Computed values

| Formula | Space group | Case | Functional | Remark | Substitutional energy [eV] |
|---|---|---|---|---|---|
| Ba2ScIrO6 | Fm-3m | O-site S (S_O), on 1 of 18 sublattice sites | DFT (PBEsol) | doubtful: the cell isn't fully relaxed | 3.4 |
| orthorhombic SiS2 | Ibam | Ru substituting for Si, 1 in 16 | DFT-LDA | doubtful: it includes the strain energy of another functional's geometry | 3.1 |
| IrRh3 | I4/mmm | Rh-site Au (Au_Rh) (site 1 of 2), on 1 of 24 sublattice sites | SevenNet-0 (machine-learned potential) | - | 0.7 |
| NbRh4Al5 | P4/mmm | Nb-site Ti (Ti_Nb), on 1 of 4 sublattice sites | MACE-MPA-0 (machine-learned potential) | - | -0.2 |
| MgZn2S2Te | Imm2 | Mg-site Li (Li_Mg), on 1 of 5 sublattice sites | DFT (PBEsol) | - | 0.4 |
| RhPdIn2 | P4/mmm | In-site Sn (Sn_In), on 1 of 16 sublattice sites | hybrid DFT (HSE06) | - | 0.4 |
| ScNbAs | P4/nmm | Sc-site Zr (Zr_Sc), on 1 of 8 sublattice sites | hybrid DFT (HSE06) | - | -0.1 |
| Sc5Si3 | P63/mcm | Sc-site Ba (Ba_Sc) (8-fold site), on 1 of 20 sublattice sites | MS-B86bl | doubtful: it includes the strain energy of another functional's geometry | 3.2 |
| Nb4SnC2P | P-6m2 | Sn-site Bi (Bi_Sn), on 1 of 4 sublattice sites | MS1 | doubtful: it includes the strain energy of another functional's geometry | 0.9 |
| silicon diselenide | P21/c | Si-site Cr (Cr_Si) (site 1 of 2), on 1 of 8 sublattice sites | r²SCAN+D3(BJ) | - | 0.7 |
| MnAl6 | Cmcm | Mn-site Ga (Ga_Mn), on 1 of 4 sublattice sites | SevenNet-0 (machine-learned potential) | - | 1.9 |
| Fe5Al6 | C2/m | Fe-site Ni (Ni_Fe) (8-fold site), on 1 of 15 sublattice sites | DFT (PBEsol) | - | -0.9 |
| Mg3Cd3S2Te4 | P1 | Te-site Se (Se_Te) (site 3 of 4), on 1 of 12 sublattice sites | DFT (r2SCAN) | - | -0.5 |
| Au4CuInSn6 | R3 | Au-site Pt (Pt_Au) (site 1 of 4), on 1 of 8 sublattice sites | MACE-MPA-0 (machine-learned potential) | - | -0.9 |
| Ba2AgO3 | Immm | Ag-site Na (Na_Ag), on 1 of 5 sublattice sites | mBEEF | doubtful: it includes the strain energy of another functional's geometry | -1.6 |
| anti-CdI2-type dititanium oxide | - | Ti-site Nb (Nb_Ti), on 1 of 18 sublattice sites | DFT (r2SCAN) | - | 1.1 |